[r2SCAN] Lu4Sn3PbO14 (space group R-3m): electron effective mass = 0.38 m_0
[LDA] monoclinic Sn4H8N2S2 (space group C2/c): electron effective mass = 0.63 m_0
[PBEsol] monoclinic AmCl2 (space group P2_1/c): electron effective mass = 0.36 m_0
[r2SCAN] rhombohedral CdUO4 (remark: doubtful: the result may have an error that comes from the set-up or the analysis): electron effective mass = 3.55 m_0
[r2SCAN] rhombohedral Ge7S2SeTe4 (space group R3m), biaxially strained by +1.6% in the (0001) plane (remark: doubtful: the result may have an error that comes from the set-up or the analysis): electron effective mass = 0.27 m_0
[LDA] orthorhombic CSe2 (space group Pbcn): electron effective mass = 0.77 m_0
[MS2] cubic HgPbCs2Cl6 (space group Fm-3m), -1.2% strain applied along the [111] axis (remark: doubtful): electron effective mass = 0.29 m_0
[SCAN] chalcopyrite MgGeP2, biaxially strained by +1% in the (001) plane: electron effective mass = 0.36 m_0
[vdW-DF-cx] hexagonal ZnHgMgSe3 (space group P6_3mc), at 6 gigapascals: electron effective mass = 0.07 m_0
[r2SCAN] vacancy-ordered double perovskite Rb2SeBr6, at 4 gigapascals: electron effective mass = 0.28 m_0
[PBEsol] wurtzite-derived BeSiN2, biaxially strained by -0.5% in the (010) plane: electron effective mass = 0.47 m_0
[PBEsol] tetragonal AuSrSeF (space group P4/nmm) (remark: doubtful: the gap is so narrow that the bands may be inverted): electron effective mass = 0.14 m_0